* gas-phase ion-pair formation e⁻ + Ti(CH2tBu)Cl3 → Ti(CH2tBu)Cl2⁺ (rearranged) + Cl⁻ + e⁻: ωB97M-V//ωB97X-D3(BJ) (remark: not checked against measurements) reaction threshold energy from thermochemistry at 0 K 7.61 eV
* ZnSe, N_Se-V_Se, charge -1, atom: N with 4 Zn at 1.91 to 1.98 Å, part of the defect: r²SCAN ΔSCF (remark: such values missed their lab check) N 1s core-level binding energy shift relative to substitutional N on the Se site in charge state -1 0.15 eV, N 1s BE shift due to initial-state effects, relative to the N-on-Se defect at q = -1 0.14 eV, final-state contribution to the N 1s core-level shift relative to N on the Se site in charge state -1 0.01 eV
* BN in F-43m, C on N's site next to Mg on B's site, charge +1, spin 1/2, about C1 symmetry, nucleus: B with 4 N at 1.53 to 1.56 Å, 1.53 Å from the atom with the most spin, mean of 2 alike: hybrid DFT (HSE06) (remark: probably depends on the cell's size; in a test radical the isotropic part was over 25% off the all-electron value) isotropic ¹¹B hyperfine coupling constant -15.8 MHz, dipolar hyperfine coupling T of ¹¹B (A∥ = a_iso + 2T) 1.76 MHz
* InAs in F-43m, pure shear stress on the (001) plane in the [110] direction: DFT (r2SCAN) strain along the plane normal under 1.4% shear 0.0 %, strain along the plane normal under 3.5% shear 0.1 %, strain along the plane normal under 7% shear 0.5 %, strain along the plane normal under 10.5% shear 1.0 %, strain along the plane normal under 14% shear 1.8 %, strain along the plane normal under 17.5% shear 2.6 %